| Compound | Space group | Case | Theory | Density of states within about 0.4 eV of the Fermi energy [states/eV per atom] |
|---|---|---|---|---|
| tetragonal Ni9Ti2Sb | P4/mmm, #123 | neutral interstitial B atom (B_i), simulation box of 48 atoms | r²SCAN | 0.478 |
| rhombohedral AgMo6Se8 | R-3, #148 | neutral Se vacancy (V_Se) (next to 1 Ag and 3 Mo), simulation box of 30 atoms | HSE | 0.442 |
| trigonal Hf3S5Te | P3m1, #156 | Cl dopant on a S site (Cl_S) (site 3 of 5), 1 in every 20 substituted | LDA | 0.277 |
| tetragonal Pd8Pt | I4/mmm, #139 | neutral Pd vacancy (V_Pd) (next to 10 Pd and 2 Pt), simulation box of 27 atoms | HSE | 1.230 |